{"formula": "Fr2SnS4", "sg": "C2/m", "xc": "r2SCAN+rVV10", "E_form [eV atom⁻¹]": -0.9}
{"formula": "Y2Co2Cu", "sg": "Immm", "xc": "r2SCAN", "4d orbital population per Y atom (occupied states)": 2.2, "E_F-referenced center of mass of the occupied Y 4d partial DOS [eV]": -2.13, "3d orbital population per Co atom (occupied states)": 7.8, "E_F-referenced center of mass of the occupied Co 3d partial DOS [eV]": -2.05, "3d orbital population per Cu atom (occupied states)": 9.7, "E_F-referenced center of mass of the occupied Cu 3d partial DOS [eV]": -3.32}